Simulation summary

[r2SCAN + harmonic transition-state theory] hafnium diboride (P6/mmm, hexagonal), F diffusing interstitially, [001] direction, where diffusivity is lowest (remark: not checked against measurements; most of the impurity would be trapped at vacancies, so a measured diffusivity would be lower): log₁₀ D (D in m²/s) at 100 °C = -33.9, log₁₀ D (D in m²/s) at 400 °C = -21.2, log₁₀ D (D in m²/s) at 800 °C = -15.2, effective activation energy of diffusivity, −kB d(ln D)/d(1/T), at 400 °C = 2.12 eV, log₁₀ of the diffusivity prefactor in m²/s at 400 °C = -5.3